DFT results

Formula & Space group & Method & Result \\
\hline
Sr2ScGaSe5 & Cmc21 & DFT (r2SCAN) & calculated band gap 1.8 eV \\
LiGdAg3Ir3(SO4)8 & P-1, #2 & hybrid DFT (HSE06) & calculated minimum vertical gap between the valence and conduction bands 3.63 eV \\